First-principles data

With r2SCAN, we obtain for Li2B10H10 (P6422) a mean Bader charge on lithium atoms of 0.91 e, a mean Bader charge on boron atoms of 0.47 e and a mean Bader charge on hydrogen atoms of -0.65 e.